Compound  Symmetry  System  Method  Result  measured
Cs2Cd3Te4  Ibam, #72  -  r²SCAN+rVV10  density 5.42 g/cm³; energy above competing phases -35 meV/atom; cohesive energy 2.60 eV/atom  Cs2Cd3Te4 (phase not stated): density 5.54 g/cm³
Ba2Mg5Pb3  P-4m2, #115  -  r2SCAN meta-GGA  formation energy -0.4 eV/atom  -
NaPO3NH3  P63  -  r2SCAN meta-GGA  formation energy -1.5 eV/atom  -
Na2ZrI6  R-3, #148  -  HSE06+D3  net magnetic moment 0.0 μB/atom  -
Fe3Al2Si3  P-1  interstitial Ag  r2SCAN meta-GGA  binding energy of one added Ag atom -3.85 eV; volume that one added Ag atom takes up 20.8 Å³; change of the cell's net moment with one Ag atom added 1 μB  -
Si3As4  P-43m, #215  -  r²SCAN+rVV10  bulk modulus 68 GPa  -
K2GeSe4  P2_1/c, #14  -  HSE06 hybrid DFT  theoretical least direct gap 2.80 eV; theoretical band gap with spin-orbit coupling 2.68 eV  -
Ca3Pd4As4  Pmmm, #47  (111) surface plane  r2SCAN meta-GGA  surface energy 0.9 J/m2  -